Calculated properties

At the PBEsol+DMFT level, Cu_{Ti} in TiO2-II (Pbcn, #60) (1 out of 8) shows a highest long-lived on-site d-electron moment in the paramagnetic (PM) phase of 0.382 μ_B and a maximum instantaneous local moment of a d shell of 0.986 μ_B.